Crystal  Symmetry  Functional  Result
tetragonal Ga1 Pd6 Sb1  #123  r2SCAN  states at the Fermi level per eV per atom of its element (Pd 4d) 0.30; states at the Fermi level per eV per atom of its element (Ga 4s) 0.077; states at the Fermi level per eV per atom of its element (Ga 4p) 0.038; states at the Fermi level per eV per atom of its element (Sb 5s) 0.003; states at the Fermi level per eV per atom of its element (Sb 5p) 0.080
hexagonal Al1 Cu1 N2 Ti4  #187  r2SCAN  volume 12.7 Å³/atom
Y2Fe9Al8  R-3m  r2SCAN  states at the Fermi level per eV per atom of its element (Y 4d) 0.25; states at the Fermi level per eV per atom of its element (Fe 3d) 0.50; states at the Fermi level per eV per atom of its element (Al 3p) 0.19
orthorhombic Co1 La2  #62  r2SCAN  resistivity times mean free path along worst axis 24.3 ×10⁻¹⁶ Ω m²
monoclinic Au2 La1 O16 S4  #12  r2SCAN  electrons per atom (filled shells, S 3p) 1.2; band centre from the valence band top (filled shells, S 3p) -7.72 eV; electrons per atom (filled shells, O 2p) 4.8; band centre from the valence band top (filled shells, O 2p) -4.55 eV
hexagonal Au1 Sb2 Zr6  #189  r2SCAN  plasma frequency 2.88 eV; rms Fermi velocity 3.41 ×10⁵ m/s; resistivity times mean free path 20.9 ×10⁻¹⁶ Ω m²; lowest plasma frequency 1.53 eV; highest plasma frequency 4.50 eV; resistivity times mean free path along best axis 8.74 ×10⁻¹⁶ Ω m²
cubic Cr4 Nb1 Ta1  #216  r2SCAN  interband ε2 (3 eV) 20; interband ε2 (5 eV) 15
cubic Ca1 In1 Y1 Zn1  #216  r2SCAN  energy of formation -0.46 eV/atom
Ho7Co4InGe12  P4/m  r2SCAN  interband ε2 (0.5 eV) 44; interband ε2 (0.75 eV) 28; interband ε2 (1 eV) 27; interband ε2 (1.25 eV) 23; interband ε2 (1.5 eV) 25; interband ε2 (2 eV) 21
MgNbMn4  F-43m  r2SCAN  energy of formation 0.09 eV/atom
cubic Mg1 Pt6 Sb1  #225  r2SCAN  calculated band gap with spin-orbit coupling 0.00 eV
monoclinic O12 Sr3 Ti5  #15  r2SCAN+U  mean Bader charge (Sr) 1.62 e; mean Bader charge (Ti) 2.19 e; mean Bader charge (O) -1.32 e
TaRu  Pmma  r2SCAN  energy of formation -0.40 eV/atom
tetragonal B1 Co2 Ga2 Y1  #123  r2SCAN  reflectance (450 nm) 40 %; reflectance (550 nm) 38 %; reflectance (633 nm) 43 %; reflectance (650 nm) 43 %
rhombohedral Li7 O6 U1  #146  r2SCAN+U  net moment 0.07 μB/atom
rhombohedral CmHCl2  #160  r2SCAN+rVV10 shifted to the HSE06 gap  onset of direct absorption at 1 per μm 5.01 eV; calculated onset above band gap 0.03 eV; onset of direct absorption at 10 per μm 5.08 eV; direct absorption at 589 nm 0.00 per μm; efficiency of an ideal solar cell 0.5 μm thick by direct absorption 0.0 %